| Crystal | Functional | Remark | E_TS − E_IS, with the adsorbed reactant as initial state [eV] |
|---|---|---|---|
| scission of surface-bound Hf(NH)I2 into surface-bound HfI2 and NH on the Hf/N termination of HfN(100) | r2SCAN+rVV10//rev-vdW-DF2 | the same calculation in rev-vdW-DF2 missed its lab check; the program warned about an electronic state | 2.34 |
| dissociation of TiF* into Ti* and F* on Si-terminated C49 TiSi2(021) (lattice parameters a < c < b) | r2SCAN+rVV10//rev-vdW-DF2 | the same calculation in rev-vdW-DF2 missed its lab check | 1.05 |
| Si(CH3)3* dissociation into Si(CH3)2* and CH3* on Mo(110) | RPBE//rev-vdW-DF2 | - | 0.61 |
| elementary step CH3NH* + * → CH3N* + H* on Mo3Si(110) with Si termination | rev-vdW-DF2 | this method missed its lab check | 1.37 |